| formula | space group | case | theory | result |
|---|---|---|---|---|
| CsCl-type MnV | - | Ag$_{\mathrm{V}}$ defect, 1 of 16 replaced | PBEsol | lattice constant a 2.847 Å; mean distance from the doped site to its 8 nearest neighbours 2.571 Å; change in volume per atom 1.173 % |
| Na4Br3Cl | Pm-3m | Te substituting for Br, 8.33% Te | PBE | lattice constant a 6.012 Å; mean distance from the doped site to its 6 nearest neighbours 3.125 Å; change in volume per atom 2.324 % |